Simulation summary

compound; case; functional; remark; result
Ge(001)-(2×1) with all other surface sites capped by H; "reaction SiH2CH3* → SiH* + CH4(g) (elimination from an adsorbed fragment; the group's CH3 leaves with one of its own H atoms) at the two atoms of one dimer (Ge-SiH2CH3 and Ge-H), in-plane supercell area 2.56 nm²"; RPBE//r2SCAN+rVV10; not checked against measurements; Ea,fwd, largest local-minimum-to-saddle rise 2.79 eV
hydroxylated α-cristobalite SiO2(101) with 4.9 single silanols per nm²; reaction CoCp(CO)2 → Co(C5H5)(CO)* + CO (neutral ligand's displacement), in-plane supercell area 1.63 nm²; r2SCAN+rVV10; not checked against measurements; "activation barrier relative to the adsorbed state 1.90 eV; apparent barrier referenced to separated reactants 1.12 eV; reverse barrier from the adsorbed products 0.01 eV; max(Ej − Ei) over all states i and later states j of the reaction path, including the desorbed state 2.23 eV"